Calculated properties

Calculations on GaAlAs2 (P-4m2) with Cd on 12.5% of the Al sites (1.4×10²¹ cm⁻³) (ordered alloy, periodic array of neutral dopants, at the undoped r2SCAN lattice, site symmetry -42m) with DFT-r2SCAN (remark: not checked against measurements) yield an avg. NN bond length at the Cd atom of 2.580 Å, a Cd displacement from the substitutional site of 0.00 Å and a ⟨d_NN⟩ of the replaced atom in the pure host of 2.454 Å.